Formula	Method	Remark	Valence band offset (film relative to the substrate) [eV]	Conduction band offset (film relative to the substrate) [eV]
TeO2 (100) [P4_12_12]/Al2O3 (01-12) [R-3c] interface	r2SCAN+rVV10 with HSE06 band edges	-	1.04	-3.03
TiO2 (100) [P4_2/mnm]/Gd2O3 (110) [Ia-3] interface	r2SCAN+rVV10 with HSE06 band edges	4f levels left out	0.114	-1.90
K2O (111) [Fm-3m]/Ag3PS4 (010) [Pmn2_1] interface	r2SCAN+rVV10 with HSE06 band edges	-	1.62	2.54
AlP (110) [F-43m]/Cu3NbS4 (110) [P-43m] interface	r2SCAN+rVV10 with HSE06 band edges	-	0.412	0.0991
Ag2SiO3 (001) [P2_12_12_1]/Rb2ZnCl4 (001) [Pnma] interface	r2SCAN+rVV10 with HSE06 band edges	-	1.49	-2.46
GeTe (100) [Fm-3m]/CaCN2 (01-12) [R-3m] interface, lattice match 2	r2SCAN+rVV10 with HSE06 band edges	-	2.13	-2.44
FeSi2 (010) [Cmce]/CdAs2 (100) [I4_122] interface	r2SCAN+rVV10 with HSE06 band edges	-	0.467	1.18
SrTiO3 (100) [Pm-3m]/Ca2ZnN2 (001) [I4/mmm] interface	r2SCAN+rVV10 with HSE06 band edges	-	-1.69	0.0476
InP (111)A [F-43m]/CaCd2P2 (0001) [P-3m1] interface, lattice match 2	r2SCAN+rVV10 with HSE06 band edges	-	0.0288	-0.208
SmSF (001) [P4/nmm]/BaTiO3 (100) [P4mm] interface	r2SCAN+rVV10 with HSE06 band edges	4f levels left out	0.0893	-1.16
BaMg2P2 (0001) [P-3m1]/CuGaS2 (110) [I-42d] interface	r2SCAN+rVV10 with HSE06 band edges	-	-0.352	-0.779
BaNiO3 (10-10) [P6_3/mmc]/K2SiF6 (111) [Fm-3m] interface	r2SCAN+rVV10 with HSE06 band edges	-	4.09	-2.91
Al2O3 (0001) [R-3c]/SrF2 (111) [Fm-3m] interface	r2SCAN+rVV10 with HSE06 band edges	-	2.28	1.40
P-4m2 InGaP2(100) [zincblende (110)] on I-42d CuGaSe2(110)	r2SCAN+rVV10 with HSE06 band edges	-	-0.0477	0.369
Ba3Nb2O8 (0001) [R-3m]/RbDyO2 (0001) [R-3m] interface	r2SCAN+rVV10 with HSE06 band edges	4f levels left out	-1.72	-0.570
Ar (110) [Fm-3m]/ZrO2 (100) [Pca2_1] interface, lattice match 4	r2SCAN+rVV10 with HSE06 band edges	-	-2.68	2.23